First-principles data

- Sr4BiBr5 (C2/m): r2SCAN meta-GGA formation energy -2.18 eV/atom
- Pd3Al (Pm-3m): N12-SX computed band-gap energy 0.00 eV
- Dy2CuO4 (I4/mmm): DFT (PBEsol) volumetric mass density 8.960 g cm⁻³, mean nearest-neighbour distance 2.100 Å, unit-cell parameter a 3.832 Å, c-axis lattice parameter 11.43 Å, Dy-site bond length averaged over the 4 nearest neighbours 2.238 Å
- trinickel tetraselenide (Ni3Se4) (R-3m): rev-vdW-DF2 N(E) within ~0.2 eV of E_F 0.448 states/eV per atom